Simulation summary

InAlP2 in P-4m2, Ca on In's site, with the pure elements as reservoirs / rev-vdW-DF2 with HSE06 band edges (remark: not checked against measurements) / formation energy with Fermi level in mid gap -0.46 eV / most stable charge with Fermi level in mid gap -1 e
Al(Zr) Σ11 (113)/[1-10] symmetric tilt grain boundary, fcc Al host with Zr at the boundary, Al substitutional site, 1.3 Å off the boundary plane, 1 solute/0.93 nm² / DFT-r2SCAN (remark: this method missed its lab check; may depend on the cell's size) / segregation energy from a substitutional site in bulk Al (negative if bound) 0.08 eV
gaseous Fe(CO)3(PF3), name: tricarbonyl(trifluorophosphine)iron / r2SCAN-D4//ωB97X-D3(BJ) (remark: not checked against measurements; the double hybrid and the other functionals disagree; a ground state's spin is unsure) / vertical electron affinity 1.87 eV
zinc blende boron nitride, C at the N position paired with O at the N position, charge +1, C1 but nearly Cs symmetry, atom: the defect's O, with 4 B as neighbours / DFT-r2SCAN / single-atom (Einstein) wavenumber (stiffest axis, with all other atoms held) 641 cm-1 / single-atom (Einstein) wavenumber (middle axis, with all other atoms held) 623 cm-1 / single-atom (Einstein) wavenumber (softest axis, with all other atoms held) 603 cm-1
CH3CHI adsorbed on Ir(111) precovered with 1.9 (MeCp) per nm², 1.61 nm² cell / r2SCAN+rVV10//rev-vdW-DF2 (remark: the same calculation in rev-vdW-DF2 missed its lab check on clean surfaces) / formation energy (against CH4(g), HI(g) and H2(g)) 0.45 eV
homogeneous gas-phase protolytic reaction between Ta(CH3)3Cl2 and N2H4 producing Ta(NH2NH)(CH3)3Cl and HCl / r2SCAN-D4//ωB97X-D3(BJ) (remark: the same calculation in ωB97M-V missed its lab check on transition metals' reaction enthalpies) / reaction enthalpy at 298 K 15.3 kJ/mol
N on O's site near the interface of amorphous HfO2 on amorphous InGa3Zn2O8, 1.9 Å into the amorphous HfO2 from interface 1, at a site bonded to 3 Hf + 1 Zn / DFT-HSE06 (remark: one site in one model; shallow levels aren't counted; includes a wider rearrangement of the stack; a more oxidized form may be more stable) / stable charge with the Fermi level at the VBM of amorphous InGa3Zn2O8 5 e / stable charge with the Fermi level at the CBM of amorphous InGa3Zn2O8 -1 e
the aqueous reaction S(O)2(OH)(OOH) + GeH3(GeH3) → H2SO4 + GeH3(OGeH3), undissociated molecules at 1 mol/L in pure water, no explicit solvent / PBE0-D3(BJ)/SMD//B3LYP-D4 (remark: checked against only a few measurements) / Gibbs energy of reaction at 25 °C -352.4 kJ/mol